DFT results

With PET-OMAD-S (machine-learned potential), we obtain for a Pb-on-Sn substitution (4-fold site) in SrMg2Sn2 (space group Cmme, orthorhombic) (1-in-12 replacement) a substitution energy of 0.2 eV.

Calculations on HfTa2Al2 (space group P4/mbm) with DFT (PBEsol) (remark: without LO-TO splitting) yield a highest zone-center phonon of 463 cm-1.

Calculations on an Y-on-La substitution in LaSc5Al4 (space group P4/mmm, tetragonal) (1-in-4 replacement) with DFT (r2SCAN) yield a lattice constant a of 3.376 Å, a lattice constant c of 18.76 Å, a mean distance from the doped site to its 12 nearest neighbours of 3.468 Å and a change in volume per atom of -0.420 %.

Calculations on YWN3(001) surface (space group Cmcm, orthorhombic) (d_slab = 9.0 Å) with hybrid DFT (HSE06) yield a mean distance to the nearest neighbour of 1.918 Å, a distance between the film's outermost nuclei of 8.422 Å and a shortest distance between two atoms of 1.753 Å.

Calculations on a neutral Se monovacancy in Pb4SeTe3 (space group C2/m, monoclinic) (48-atom cell, μ_i = μ_i(pure element)) with PET-MAD-S 1.6 (machine-learned potential) yield a formation energy of 2.8 eV.

Calculations on a Se-on-Te substitution (3-fold site) in Cs2BaCd2Te4 (space group P-1, triclinic) (1-in-12 replacement) with ωB97X yield a computed widest gap near the Fermi level of 6.200 eV and a computed gap between filled and empty levels of 6.200 eV.

With rVV10, we obtain for PdNb2Te5Se (space group Cm) a density of states within about 0.4 eV of the Fermi level of 0.337 states/eV per atom and an energy of mixing from PdNb2Se6 and PdNb2Te6 in the C2/m structure of 5.693 meV/atom.

With DFT (PBEsol), we obtain for an In-on-Rh substitution (site 1 of 2) in NbRh (space group Pmma, orthorhombic) (1-in-12 replacement) a density of states within about 0.4 eV of the Fermi level of 0.838 states/eV per atom.

Calculations on the (110) surface of pyrite PdN2 (space group Pa-3) (3.4 Å film) with hybrid DFT (HSE06) yield an electron affinity of 4.5 eV.

Calculations on Fe substituting for W in W2B (space group I4/mcm) (6.25% Fe) with hybrid DFT (HSE06) yield a density of states within about 0.4 eV of the Fermi level of 0.375 states/eV per atom, a spin polarisation near the Fermi level of -2.81 %, a net spin moment of the cell of 2.583 μB and a largest spin moment on one atom of 3.072 μB.

With rVV10, we obtain for a S-on-Se substitution (site 8 of 8) in In5Ga3Se8 (space group Pm, monoclinic) (12.5% S-doped) a computed gap between filled and empty levels of 0.023 eV.

Calculations on a 2D sheet of CrTe2I (space group C2/m, monoclinic) (2L) with rVV10 yield a magnetic moment of 0.8 μB/atom.

With hybrid DFT (HSE06), we obtain for a (101) film of Hf3Ru2Pd (about 12 Å thick ({310} on the underlying cubic axes)) a work function of 3.6 eV.

With DFT (r2SCAN), we obtain for MgLa2Pt2Al3(010) surface (space group Cm, monoclinic) (d_slab = 10.8 Å) a density of states within about 0.2 eV of the Fermi level of 0.613 states/eV per atom.

Calculations on the (001) surface of Ta4In (space group I4/m) (5.2 Å film) with PET-MAD-S 1.6 (machine-learned potential) yield a surface energy of 2.6 J/m2.

Calculations on YVO4 (yttrium orthovanadate) (space group I4_1/amd, tetragonal) with DFT (LDA) yield an electron effective mass of 1.04 m_e.